Computed values

Within HISS, a Ga dangling bond (backed by two As and one O) with Mg in place of the Ga near the interface of Al2O3 on Ga-terminated GaAs(001) (0.7 Å into the GaAs from interface 1, the upper cation-terminated (001) face of GaAs against Al2O3) (remark: one site in one model; a metastable level in HSE06; the defect moves or rebonds away from this site; the same calculation in HSE06 missed its lab check) is found to have an Et − Ev (+2/+1), GaAs of 0.43 eV. interstitial H near the interface of pseudomorphic Al0.25Ga0.75As on GaAs(001) (5.6 Å into the Al0.25Ga0.75As from interface 1, bonded to 1 As + 1 Ga at charge +1, bonded to 1 Al at charge -1) was studied in HISS (remark: one site in one model; a metastable level in HSE06; the same calculation in HSE06 missed its lab check), where its Et − Ev (+1/0), GaAs equals 1.38 eV and its Et − Ev (0/-1), GaAs equals 0.41 eV.